Simulation summary

Compound	Case	Functional	Remark	Stable charge with the Fermi level at the VBM of β-Ga2O3 [e]	Stable charge with the Fermi level at the CBM of β-Ga2O3 [e]
oxygen vacancy close to the interface between amorphous Al<sub>2</sub>O<sub>3</sub> and (-201) β-Ga<sub>2</sub>O<sub>3</sub>	depth 6.0 Å in β-Ga<sub>2</sub>O<sub>3</sub> (from interface 1)	HISS	one site in one model; shallow levels aren't counted	2	0.00